Calculated properties

gas-phase reaction ZnMe(O2CH) → ZnHMe + CO2; ωB97M(2)//PBE0-D3(BJ) (remark: not checked against measurements); ΔH(298 K) of reaction: 70.6 kJ mol⁻¹